Simulation summary

tetragonal antiperovskite Li2HOCl by r2SCAN+D3(BJ) -> average electron effective mass 0.51 mₑ
GaZn2Cd [P4/mmm, tetragonal] by HISS -> calculated bandgap 0.00 eV
Ca2HgNAs [P4/mmm] by TM -> cell volume per atom 20.3 Å3/atom
HP-Bi2O3, under biaxial strain of -0.8% in the (0001) plane by PET-OMat-S (machine-learned potential) -> elastic strain energy 0.610 meV atom⁻¹, ⟨σ∥⟩ (tension positive) -0.742 GPa